With DFT (r2SCAN), we obtain for the orthorhombic Sc₃InN₄(001) surface in Pmmn, orthorhombic (12.7-Å-thick slab) an ionization potential (IP) of 4.51 eV. Calculations on orthorhombic Mo₂Co₃Si₄ in Imm2, orthorhombic with DFT (PBEsol) yield a cell volume per atom of 13.5 Å³/atom.